Computed values

Crystal & Case & Theory & Remark & Result \\
\hline
isolated neutral Ga–Pb atom pair & state: lowest found, energy reference: free atoms & scalar-relativistic PBE0 & not checked against measurements & interaction energy (0.35 Å apart) 8808.2 eV; interaction energy (0.4 Å apart) 6068.9 eV; interaction energy (0.45 Å apart) 4295.8 eV; interaction energy (0.5 Å apart) 3072.9 eV; interaction energy (0.6 Å apart) 1622.9 eV; interaction energy (0.7 Å apart) 921.2 eV \\
wet-etch reaction in which aqueous HF cleaves the P-O bond of PO(OH)$_2$-OSi(OH)$_3$ (a molecular model of phosphosilicate glass) & with 3 extra explicit water molecules and 1 M etchant, via an associative route & B3LYP-D4/C-PCM & this method missed its lab check & Gibbs energy rise at 25 °C (between the two points that set ωB97M-V's barrier) 128.6 kJ/mol \\
one tantalum atom on a suspended hexagonal BN single layer containing a double vacancy & - & r²SCAN+rVV10 & not checked against measurements; leaving the opening costs more & barrier to pass through the sheet from where it lands 0.92 eV \\
the reaction Pt(MeCp)(CH3)3* → Pt(CH3)3* + (MeCp)* on Si-terminated PtSi(011) (axes b < a < c) & - & harmonic transition-state theory on optB88-vdW//rev-vdW-DF2 & the same calculation in rev-vdW-DF2 missed its lab check on barriers; further bonds break past the saddle & log10 of the forward rate constant in s⁻¹ (200 °C) 4.7; log10 of the forward rate constant in s⁻¹ (300 °C) 6.0; log10 of the forward rate constant in s⁻¹ (400 °C) 6.9; log10 of the backward rate constant in s⁻¹ (300 °C, per site at unit coverages) -10.0; log10 of the reaction probability per collision from the gas (300 °C) -2.9 \\